First-principles data

[PET-MAD-S 1.6 (machine-learned potential)] γ''-FeN, +2.4% biaxial strain parallel to (001) (remark: without LO-TO splitting): highest zone-center phonon frequency = 646 cm⁻¹
[SCAN] ordered MoS₁.₅Se₀.₅, nanosheet, uniaxially strained by +0.75% along a shortest lattice vector: mean electron effective mass = 0.44 electron masses
[PBE] TaSbS₅ [Pm] (remark: doubtful): hole mass (harmonic mean over directions) = 1.679 m_e
[LDA] ordered CdSe₀.₂₅Te₀.₇₅ [Pmm2]: formation energy = -0.40 eV per atom
[LDA] ZrI4 [P-43m]: hole mass (harmonic mean over directions) = 0.974 m_e
[PBEsol] TcO3 [Pm-3m] (remark: doubtful): density of states within about 0.2 eV of the Fermi level = 0.243 states/eV per atom
[PBEsol] RbPb₂AsBr₂ [P6̄m2]: bulk modulus = 30 GPa
[rev-vdW-DF2] ordered WS₀.₇₅Se₀.₇₅Te₀.₅ [P3m1]: hole mass (harmonic mean over directions) = 0.779 m_e